Computed values

With DFT (r2SCAN), we obtain for rhenium grain-boundary diffusion along the CSL Σ5 (310)[001] symmetric tilt boundary in face-centred cubic iridium (remark: this method missed its lab check) a diffusion activation energy along [001], including any defect formation of 2.69 eV. With collision-limit rate theory on ωB97M-V//ωB97X-D3(BJ), we obtain for the gas-phase insertion Ta(CH3)3Cl2 + SiCl2 → Ta(SiCl3)(CH3)3Cl (remark: this method missed its lab check on rates; no saddle was found, and the real rate may be far lower; may be far slower at low pressure) a log10 of an upper limit on the reaction probability per collision at 400 °C in the high-pressure limit of -0.2. With optB88-vdW//rev-vdW-DF2, we obtain for SiHCl₃* → SiHCl₂* + Cl* on Co/Si-terminated CoSi(100) with 1.9 (Cp) per nm² already adsorbed (cell cross-section 1.56 nm^2) (remark: the same calculation in rev-vdW-DF2 missed its lab check on clean surfaces' barriers; DFT didn't follow the whole path) an Ea from the adsorbed reactant of 0.33 eV and a reverse barrier height, Eb,rev, from products at infinite separation on the surface of 1.52 eV. Calculations on gaseous Zn(allyl)2 (name: bis(allyl)zinc) with binary-encounter-Bethe (BEB) theory on Hartree-Fock orbitals with an ωB97M-V threshold (remark: this method missed its lab check) yield a total electron ionization (EI) cross-section maximum of 17.9 Å².